First-principles data

Task: estimate the r2SCAN meta-GGA result for the (10-11) surface of SrPdAu4 (P-6m2) (ending in Au over Au and SrAu2 and, on the other side, ending in Pd over SrAu2).
Answer: γ_avg 1.05 J/m2 and average tensile surface stress (τ11 + τ22)/2 0.9 N/m

Task: estimate the r2SCAN+U result for a randomly mixed alloy of Ca0.75Ni0.25Nb2O6 (No. 60).
Answer: mean Ni–O NN distance 2.14 Å and mean Ca–O NN distance 2.34 Å